formula  case  theory  remark  result
an isolated pair of neutral Ru and Pb atoms  lowest electronic state found, head-on collision, by centre-of-mass energy  scalar-relativistic LDA  not checked against measurements  closest-approach distance at 300 eV 0.997 Å; closest-approach distance at 1000 eV 0.749 Å; closest-approach distance at 3000 eV 0.550 Å
two-atom system of uncharged Li and Tl in free space  head-on impact, CM-frame energies, lowest electronic state obtained  scalar-relativistic CCSD(T)  not checked against measurements; lacks spin-orbit coupling, which matters here  closest-approach distance at 1 eV 1.953 Å; closest-approach distance at 3 eV 1.695 Å; closest-approach distance at 10 eV 1.369 Å; closest-approach distance at 30 eV 1.079 Å; closest-approach distance at 100 eV 0.794 Å
an isolated pair of neutral Cu and Y atoms  lowest electronic state found, head-on collision, by centre-of-mass energy  scalar-relativistic PBE0  not checked against measurements  closest-approach distance at 1 eV 1.908 Å; closest-approach distance at 3 eV 1.761 Å; closest-approach distance at 10 eV 1.523 Å; closest-approach distance at 30 eV 1.287 Å; closest-approach distance at 100 eV 1.027 Å; closest-approach distance at 300 eV 0.807 Å
two-atom system of uncharged Fe and Tc in free space  head-on impact, CM-frame energies, lowest electronic state obtained  scalar-relativistic MP2  not checked against measurements; less sure, as one determinant describes the pair poorly; far from CCSD(T), as second order isn't enough  closest-approach distance at 1 eV 1.409 Å
two-atom system of uncharged Cl and Tc in free space  head-on impact, CM-frame energies, lowest electronic state obtained  scalar-relativistic PBE0  not checked against measurements  closest-approach distance at 1 eV 1.696 Å; closest-approach distance at 3 eV 1.632 Å; closest-approach distance at 10 eV 1.486 Å; closest-approach distance at 30 eV 1.278 Å; closest-approach distance at 100 eV 1.019 Å; closest-approach distance at 300 eV 0.794 Å
two-atom system of uncharged B and Al in free space  head-on impact, CM-frame energies, lowest electronic state obtained  scalar-relativistic r2SCAN  not checked against measurements  closest-approach distance at 1 eV 1.503 Å; closest-approach distance at 3 eV 1.415 Å; closest-approach distance at 10 eV 1.220 Å; closest-approach distance at 30 eV 0.936 Å; closest-approach distance at 100 eV 0.639 Å; closest-approach distance at 300 eV 0.4395 Å
two-atom system of uncharged Sn and W in free space  head-on impact, CM-frame energies, lowest electronic state obtained  scalar-relativistic Hartree-Fock  not checked against measurements  closest-approach distance at 300 eV 0.991 Å; closest-approach distance at 1000 eV 0.742 Å; closest-approach distance at 3000 eV 0.546 Å
two-atom system of uncharged Ge and Mo in free space  head-on impact, CM-frame energies, lowest electronic state obtained  scalar-relativistic PBE0  not checked against measurements  closest-approach distance at 1 eV 1.860 Å; closest-approach distance at 3 eV 1.763 Å; closest-approach distance at 10 eV 1.585 Å; closest-approach distance at 30 eV 1.367 Å; closest-approach distance at 100 eV 1.094 Å; closest-approach distance at 300 eV 0.846 Å
an isolated pair of neutral O and Ta atoms  lowest electronic state found, head-on collision, by centre-of-mass energy  scalar-relativistic Hartree-Fock  not checked against measurements  closest-approach distance at 300 eV 0.676 Å; closest-approach distance at 1000 eV 0.4757 Å; closest-approach distance at 3000 eV 0.3234 Å
an isolated pair of neutral Cr and Pd atoms  lowest electronic state found, head-on collision, by centre-of-mass energy  scalar-relativistic r2SCAN  not checked against measurements  closest-approach distance at 1000 eV 0.600 Å; closest-approach distance at 3000 eV 0.4185 Å
two-atom system of uncharged Ca and Ir in free space  head-on impact, CM-frame energies, lowest electronic state obtained  scalar-relativistic Hartree-Fock  not checked against measurements; lacks spin-orbit coupling, which matters here  closest-approach distance at 3 eV 1.943 Å; closest-approach distance at 10 eV 1.584 Å; closest-approach distance at 30 eV 1.341 Å; closest-approach distance at 100 eV 1.079 Å
two-atom system of uncharged He and I in free space  head-on impact, CM-frame energies, lowest electronic state obtained  scalar-relativistic MP2  not checked against measurements  closest-approach distance at 1 eV 1.983 Å; closest-approach distance at 3 eV 1.640 Å; closest-approach distance at 10 eV 1.267 Å; closest-approach distance at 30 eV 0.969 Å; closest-approach distance at 100 eV 0.699 Å; closest-approach distance at 300 eV 0.4745 Å
two-atom system of uncharged S and Re in free space  head-on impact, CM-frame energies, lowest electronic state obtained  scalar-relativistic MP2  not checked against measurements  closest-approach distance at 300 eV 0.818 Å; closest-approach distance at 1000 eV 0.583 Å; closest-approach distance at 3000 eV 0.4121 Å
an isolated pair of neutral Rb and Bi atoms  lowest electronic state found, head-on collision, by centre-of-mass energy  scalar-relativistic CCSD(T)  not checked against measurements; lacks spin-orbit coupling, which matters here  closest-approach distance at 1 eV 2.572 Å; closest-approach distance at 3 eV 2.296 Å; closest-approach distance at 10 eV 1.932 Å; closest-approach distance at 30 eV 1.613 Å; closest-approach distance at 100 eV 1.273 Å
two-atom system of uncharged F and Sc in free space  head-on impact, CM-frame energies, lowest electronic state obtained  scalar-relativistic ωB97M-V  not checked against measurements  closest-approach distance at 1000 eV 0.3763 Å; closest-approach distance at 3000 eV 0.2308 Å
an isolated pair of neutral H and Mg atoms  lowest electronic state found, head-on collision, by centre-of-mass energy  scalar-relativistic ωB97M-V  not checked against measurements  closest-approach distance at 1000 eV 0.0999 Å
two-atom system of uncharged B and Zr in free space  head-on impact, CM-frame energies, lowest electronic state obtained  scalar-relativistic PBE0  not checked against measurements  closest-approach distance at 1000 eV 0.3759 Å; closest-approach distance at 3000 eV 0.2303 Å
an isolated pair of neutral Rb and Zr atoms  lowest electronic state found, head-on collision, by centre-of-mass energy  scalar-relativistic CCSD(T)  not checked against measurements  closest-approach distance at 1 eV 2.417 Å; closest-approach distance at 3 eV 2.132 Å; closest-approach distance at 10 eV 1.811 Å; closest-approach distance at 30 eV 1.510 Å; closest-approach distance at 100 eV 1.184 Å; closest-approach distance at 300 eV 0.905 Å
two-atom system of uncharged P and Ta in free space  head-on impact, CM-frame energies, lowest electronic state obtained  scalar-relativistic MP2  not checked against measurements; lacks spin-orbit coupling, which matters here  closest-approach distance at 1 eV 1.671 Å; closest-approach distance at 3 eV 1.621 Å; closest-approach distance at 10 eV 1.499 Å; closest-approach distance at 30 eV 1.300 Å; closest-approach distance at 300 eV 0.802 Å
an isolated pair of neutral Si and Fe atoms  lowest electronic state found, head-on collision, by centre-of-mass energy  scalar-relativistic r2SCAN  not checked against measurements  closest-approach distance at 1 eV 1.602 Å; closest-approach distance at 3 eV 1.513 Å; closest-approach distance at 10 eV 1.338 Å; closest-approach distance at 30 eV 1.123 Å; closest-approach distance at 100 eV 0.884 Å; closest-approach distance at 300 eV 0.671 Å
two-atom system of uncharged Sr and Cs in free space  head-on impact, CM-frame energies, lowest electronic state obtained  scalar-relativistic ωB97M-V  not checked against measurements  closest-approach distance at 1000 eV 0.705 Å; closest-approach distance at 3000 eV 0.498 Å
an isolated pair of neutral Cr and Ru atoms  lowest electronic state found, head-on collision, by centre-of-mass energy  scalar-relativistic r2SCAN  not checked against measurements  closest-approach distance at 1 eV 1.563 Å; closest-approach distance at 3 eV 1.499 Å; closest-approach distance at 10 eV 1.373 Å; closest-approach distance at 30 eV 1.213 Å; closest-approach distance at 100 eV 0.998 Å; closest-approach distance at 300 eV 0.797 Å
two-atom system of uncharged Ru and Lu in free space  head-on impact, CM-frame energies, lowest electronic state obtained  scalar-relativistic MP2  not checked against measurements; far from CCSD(T), as second order isn't enough  closest-approach distance at 30 eV 1.343 Å
two-atom system of uncharged P and La in free space  head-on impact, CM-frame energies, lowest electronic state obtained  scalar-relativistic Hartree-Fock  not checked against measurements  closest-approach distance at 1000 eV 0.575 Å; closest-approach distance at 3000 eV 0.3878 Å